DFT results

compound & system & theory & remark & result \\
\hline
a-HfO2 on monolayer WSe2 & O vacancy (charge 0; 4.2 Å into the amorphous HfO2 from the interface; nearest its centre are Hf at 1.9 Å, Hf at 1.9 Å and Hf at 2.0 Å) in a stack & PBEsol on HSE06+D3(BJ) geometries & atoms' shifts narrowly missed their lab check; one small model of the interface & initial-state ΔBE(Hf 4f) due to the defect (avg. of 2 atoms, 3.6 Å from defect center) 0.01 eV; initial-state Hf 4f XPS shift produced by the defect at a single atomic site 3.7 Å from its center 0.07 eV \\
m-HfO2(001) on a-SiO2 & interstitial H (charge -1; 4.2 Å into the monoclinic HfO2 from the interface; nearest its centre are H at 0.0 Å, Hf at 2.1 Å and Hf at 2.1 Å) in a stack & PBEsol on HSE06 geometries & atoms' shifts narrowly missed their lab check; one small model of the interface & initial-state Hf 4f XPS shift produced by the defect at a single atomic site 3.2 Å from its center -0.08 eV \\